{"compound": "CsFe4Te4", "space_group": "C2/m", "method": "r2SCAN+DMFT at 600 K with a fixed double counting, paramagnetic, with an assumed rate for phonons", "ρ_DMFT(600 K) [micro-ohm cm]": 793, "Seebeck coefficient S of the paramagnetic phase at T = 600 K from DMFT [uV/K]": -16}
{"compound": "SrGe5(P2Se6)3", "space_group": "Pc", "method": "HSE06, on the structure from r2SCAN+rVV10", "ε_∞ (HSE06)": 7.52}
{"compound": "KCdP3", "space_group": "P212121", "system": "(001) surface", "method": "r²SCAN", "specific surface energy [J m-2]": 0.38}
{"compound": "Ca2ScO3", "space_group": "Immm", "method": "r²SCAN", "phonon-limited electrical resistivity at room temperature in the lowest-resistivity direction [micro-ohm cm]": 21.90}